K₄PbF₆ (R3̄c) by DD-r2SCANH with spin-orbit coupling -> calculated band-gap energy 8.2 eV
CuTiTaO₅ (Pnma) by HSE06 -> calculated band-gap energy 2.3 eV
CsNi₁₆Al₁₀Te₂ (P4/mmm) by r2SCAN -> calculated band-gap energy 0.0 eV
ZrTe₄ (P4/mcc) by HSE06 -> calculated band-gap energy 0.0 eV
GeTa₂V₇S₁₈ (P3̄m1) by HSE06 -> calculated band-gap energy 0.0 eV
Zn23In2O26 (Amm2) by HSE06 -> calculated band-gap energy 2.2 eV
CsNiV₃O₉ (P6̄c2) by HSE06 -> calculated band-gap energy 3.9 eV
Hf4N5 (C2/m) by r2SCAN -> calculated band-gap energy 0.0 eV